Calculated properties

Crystal  Space group  Theory  Result
SrSF  C2/m  DFT-r2SCAN  electron effective mass m$_e$* at 7° to [101] 2.2 m₀; electron effective mass along b 4.9 m₀; electron effective mass m$_e$* at 6° to [10$\bar{1}$] 6.1 m₀
Sr2Au4ZnSi3  P-4m2  DFT-r2SCAN  color coordinate L* 79; colour parameter a* -1; CIELAB b* -1; metric chroma C*$_{ab}$ 1
NpCeK$_2$Te$_4$  No. 10  DFT-HSE06  theoretical minimum direct energy gap 1.96 eV
SnBiCsCl$_6$  No. 149  r2SCAN + spin-orbit coupling  SOC-induced valence-band spin splitting 7 meV; spin-splitting energy ΔE (CB) 43 meV; conduction band spin splitting parameter α$_c$ 0.30 eV Å
ZnCu$_2$F$_8$  No. 14  r2SCAN shifted to the HSE06 gap  refractive index n$_b$ at 589 nm 1.52; refractive index n at 35° from [100] (λ = 589 nm) 1.98; n at 589 nm along the indicatrix axis 54° from the crystallographic c axis 2.02
C$_{14}$H$_6$K$_2$O$_{18}$Tb$_2$  No. 2  r2SCAN+rVV10  number of 3p electrons per potassium atom in filled states 6.0; occupied K 3p band center relative to the valence band maximum -11.23 eV; number of 5d electrons per terbium atom in filled states 1.2; occupied Tb 5d band center relative to the valence band maximum -4.16 eV; number of 1s electrons per hydrogen atom in filled states 0.5; occupied H 1s band center relative to the valence band maximum -6.25 eV
In$_3$AgPt$_2$La$_3$  No. 189  DFT-r2SCAN  optical reflectivity R at 450 nm 45 %; optical reflectivity R at 550 nm 53 %; optical reflectivity R at 633 nm 57 %; optical reflectivity R at 650 nm 60 %
Pt$_7$Co$_3$  No. 12  DFT-r2SCAN  mean Bader charge on cobalt atoms 0.70 e; mean Bader charge on platinum atoms -0.30 e
Al$_4$AuBa$_2$Ge$_3$  No. 115  DFT-r2SCAN  real permittivity ε′ at 633 nm 1.0; ε$_2$ at 633 nm 19
Cu$_4$La$_2$AsP$_3$  No. 115  DFT-r2SCAN  compression modulus 108 GPa
MnMgF$_6$  No. 163  r2SCAN+U  electron effective mass in the ab plane 40 m₀
Zn$_2$Pt$_2$Zr  No. 139  DFT-r2SCAN  mean Bader charge on zirconium atoms 1.92 e; mean Bader charge on platinum atoms -1.34 e; mean Bader charge on zinc atoms 0.38 e
terbium tritelluride  No. 63  r2SCAN+rVV10  number of 5d electrons per terbium atom in filled states 2.1; number of 5s electrons per tellurium atom in filled states 1.8; mean energy of the filled tellurium 5s states measured from the Fermi level -11.16 eV; number of 5p electrons per tellurium atom in filled states 4.2; mean energy of the filled tellurium 5p states measured from the Fermi level -2.79 eV
Cr$_2$CuO$_6$  No. 2  r2SCAN+U shifted to the HSE06 gap  n at 589 nm along the indicatrix axis 11° from the crystallographic c axis 2.59; refractive index n at 42° from [100] (λ = 589 nm) 2.74; refractive index at 589 nm in a direction 34° from the b axis 3.42
BaAgTlI$_4$  No. 11  r2SCAN+rVV10  average volume per atom 39.8 Å^3/atom
C4H6CdClN3O3S  P-1  r2SCAN + spin-orbit coupling  SOC-induced valence-band spin splitting 0.00 meV; α (VB spin splitting) 0.00 eV Å; spin-splitting energy ΔE (CB) 0.00 meV; conduction band spin splitting parameter α$_c$ 0.00 eV Å
C$_{13}$H$_{12}$N$_4$O$_3$S  No. 11  r2SCAN+rVV10  electron effective mass m$_n$* (density of states) 14 m₀; N$_C$ (300 K) 1.3e+21 per cm³; energy offset of the second conduction band from the first 0.00 eV; hole eff. mass 3.1 m₀; DOS effective mass m*$_{DOS}$ (holes) 3.9 m₀; VB effective density of states at 300 K 2e+20 per cm³
LaScSi3  Cmcm  DFT-r2SCAN  electric field gradient (EFG) V$_{zz}$ at lanthanum nuclei -3.88 ×10²¹ V/m²; asymmetry parameter of the electric field gradient at La 0.21; size of the La NMR quadrupolar coupling C$_Q$ 19.3 MHz; highest La NQR frequency 4.12 MHz; electric field gradient (EFG) V$_{zz}$ at scandium nuclei -1.50 ×10²¹ V/m²; asymmetry parameter of the electric field gradient at Sc 0.48
Ga$_4$RhNi$_2$Ca  No. 166  DFT-r2SCAN  Ca 3d partial density of states at the Fermi level per eV per Ca atom 0.24; Ni 3d partial density of states at the Fermi level per eV per Ni atom 0.56; Rh 4d partial density of states at the Fermi level per eV per Rh atom 0.53; Ga 4s partial density of states at the Fermi level per eV per Ga atom 0.061; Ga 4p partial density of states at the Fermi level per eV per Ga atom 0.27
Au$_2$Mg$_2$La$_3$Si$_4$  No. 71  DFT-r2SCAN  formation energy from the elements -0.77 eV/atom
Ru$_2$MgSi$_2$  No. 127  DFT-r2SCAN  mean Bader charge on magnesium atoms 1.61 e; mean Bader charge on ruthenium atoms -1.13 e; mean Bader charge on silicon atoms 0.32 e
TbOAt  P4/nmm  r2SCAN+rVV10  energy separation between the two highest valence bands 0.00 eV
AuNaI$_2$  No. 166  r2SCAN+rVV10  average volume per atom 39.2 Å^3/atom
Cu$_3$BiRb$_2$F$_{12}$  No. 12  r2SCAN+U  formation energy from the elements -2.27 eV/atom
NaAu3Ge  Pa-3  DFT-r2SCAN  size of the Ge NMR quadrupolar coupling C$_Q$ 17.5 MHz; highest Ge NQR frequency 2.92 MHz
CdHf$_2$  No. 139  DFT-r2SCAN  electric field gradient (EFG) V$_{zz}$ at hafnium nuclei -0.92 ×10²¹ V/m²; asymmetry parameter of the electric field gradient at Hf 0.00; size of the Hf NMR quadrupolar coupling C$_Q$ 74.7 MHz; highest Hf NQR frequency 16.0 MHz; electric field gradient (EFG) V$_{zz}$ at cadmium nuclei -12.0 ×10²¹ V/m²; asymmetry parameter of the electric field gradient at Cd 0.00
LiCrCO$_7$S  No. 4  r2SCAN+U  electron effective mass along b 0.44 m₀
Ti4Zn2N  Fd-3m  DFT-r2SCAN  compression modulus 156 GPa
Pb4Gd3BiO14  R-3m  DFT-r2SCAN  formation energy from the elements -1.99 eV/atom
V$_2$GaS$_4$  No. 44  DFT-r2SCAN  net magnetization 0.00 μB per atom
La2PtGa3  Pmm2  DFT-r2SCAN  DOS(E$_F$) (with SOC) 0.78 per eV per atom
GaMn$_2$Ti$_3$  No. 123  DFT-r2SCAN  color coordinate L* 82; colour parameter a* -2; CIELAB b* 0.00; metric chroma C*$_{ab}$ 2